beta-tin Ge; r2SCAN; density: 6.491 g/cm³; mean distance to the nearest neighbour: 2.659 Å; lattice constant a: 5.128 Å; lattice constant c: 2.827 Å; mean distance from the Ge site to its 6 nearest neighbours: 2.715 Å [measured: Ge (Fd-3m): density = 5.323 g/cm³ (at STP)]